CsHSeO4 in P21/c by r2SCAN with spin–orbit coupling -> SOC-corrected r2SCAN band gap 4.70 eV
Ba7Sn3N2 in Cmmm, no. 65 by r2SCAN -> electronic DOS at the Fermi energy 0.11 per eV per atom
Cs2(N3)Br in P4/mbm, no. 127 by HSE06 -> calculated band gap 5.27 eV
Mn2AsTe2 in R-3m by r2SCAN+rVV10 -> calculated energy gap including spin-orbit interaction 0.00 eV
Fe5Ga2Al in I4/mmm, no. 139 by r2SCAN -> ⟨ε_2^inter⟩ (800–2500 nm) 24
KNaCuSi4O10 in P-1, no. 2 by r2SCAN+U -> mean local plus induced spin moment per Cu atom 1 Bohr magnetons
C21H14BrClN2 in P-1, no. 2 by r2SCAN+rVV10 -> V/N 10.5 Å³/atom
Ba2LuNpO6 in Fm-3m, no. 225 by r2SCAN+U -> absolute local spin moment on Np including SOC 1.70 Bohr magnetons
Sr2MnReN4 in Pmmn by r2SCAN -> mean Bader charge on strontium atoms 1.48 e, mean Bader charge on manganese atoms 1.20 e, mean Bader charge on rhenium atoms 1.96 e, mean Bader charge on nitrogen atoms -1.53 e
La3Sn2 in P4/mbm, no. 127 by r2SCAN -> spontaneous magnetization 0.061 T, P(E_F) 20 %
MFM-300(Sc) (C16H8O10Sc2) by r2SCAN+rVV10 -> hull distance 170 meV atom⁻¹, cohesive energy per atom 5.89 eV per atom, density 1.02 g cm⁻³
Tl3Tb2HoSe6 in C2/m, no. 12 by r2SCAN+rVV10 -> m_e* 0.72 m_e
BaCa4Ge3 in P4/mmm, no. 123 by r2SCAN -> mean Bader charge on barium atoms 1.18 e, mean Bader charge on calcium atoms 1.30 e, mean Bader charge on germanium atoms -2.13 e
Na2Y(CO3)F3 in Pbca, no. 61 by r2SCAN -> conduction-band effective mass along c 0.63 m_e, electron effective mass along [010] 0.70 m_e, effective mass of electrons along the crystallographic a axis 1.0 m_e
LaRhGe in P21/c, no. 14 by r2SCAN -> elastic stiffness C44 31.9 GPa, elastic stiffness C55 18.1 GPa, elastic stiffness C66 35.2 GPa, elastic stiffness C15 -11.1 GPa, elastic stiffness C25 9.5 GPa, elastic stiffness C35 6.2 GPa
CsCrV2O7 in P2/c by r2SCAN+U -> hole effective mass along the c axis 8.2 m_e, effective hole mass parallel to b 9.7 m_e